crystal  case  method  remark  change in the barrier to electrons at the gate electrode (positive when the effective work function goes up) [eV]
interstitial N in a stack of monoclinic HfO2(010) between TiN(001) electrodes  2.1 Å from the electrode's outer plane at interface 1, 9.4×10¹³ per cm²  LAK  one site in one model; the defect moves or rebonds away from this site; includes a wider rearrangement of the stack; only its sign was checked against measurements  0.55